Computed values

Q: What does PBEsol give for the neutral Si vacancy (next to 4 C) in Si2C (space group I-4m2, no. 119) (54-atom cell, Si-rich)?
A: The formation energy is 3.3 eV.

Q: What does HSE06 give for a Cd dopant on a Zn site (site 2 of 3) in Ca2Zn4Ga3Al (space group P-4m2, no. 115) (1 in 16)?
A: The density of states within about 0.4 eV of the Fermi energy is 0.283 states/eV per atom.